## TaWSe$_{4}$ [Pmma], free-standing 2D crystal, layer count 1
r²SCAN results
remark: doubtful: it includes the strain energy of another functional's geometry
formation energy: -0.74 eV/atom

## CaV3O8 [C2/m], (110) surface, 14.0 Å film
vdW-DF2 results
maximum atom-resolved spin moment: 0.835 μB

## AgCu [R-3m], (11-20) surface, 8.3 Å film
r²SCAN results
remark: doubtful
density of states N(E) averaged over approximately E$_{F}$ ± 0.2 eV: 0.302 states/eV per atom

## BaPdNiO$_{4}$ [Imma]
r2SCAN+rVV10 results
maximum atom-resolved spin moment: 1.633 μB

## HfFePtAl [F$\bar{4}$3m]
HSE06 results
density of states N(E) averaged over approximately E$_{F}$ ± 0.4 eV: 0.423 states/eV per atom
spin polarization near the Fermi level: -0.54 %
maximum atom-resolved spin moment: 1.779 μB

## ordered Mg$_{2}$Si$_{0.25}$Ge$_{0.75}$ [Pm$\bar{3}$m], point defect Ge$_{i}^{×}$, 24-atom cell, chemical potentials of the pure elements
HSE06 results
remark: doubtful: it includes the strain energy of another functional's geometry
E$_{form}$: 2.28 eV

## Zr2TiAu [P4/mmm], (110) surface, 6.6 Å film
HSE06 results
calculated energy band gap: 0.00 eV

## Pb5SnS6 [P2/m], (110) surface, 10.8 Å film
TASK results
EA: 3.14 eV